Mg3Rh3CuGa2 [P-62m] / DFT-r2SCAN / width of the hyperbolic region: 0.00 eV / mean imaginary dielectric constant ε₂ due to interband transitions at wavelengths of 800 to 2500 nm: 28
Sr3Mg11 [Immm] / DFT-r2SCAN / width of the hyperbolic region: 0.00 eV / mean imaginary dielectric constant ε₂ due to interband transitions at wavelengths of 800 to 2500 nm: 50
MgZr2Au [P4mm] / DFT-r2SCAN / width of the hyperbolic region: 0.00 eV / mean imaginary dielectric constant ε₂ due to interband transitions at wavelengths of 800 to 2500 nm: 38
CaYMg2Au4 [P4/mmm] / DFT-r2SCAN / width of the hyperbolic region: 0.00 eV / mean imaginary dielectric constant ε₂ due to interband transitions at wavelengths of 800 to 2500 nm: 29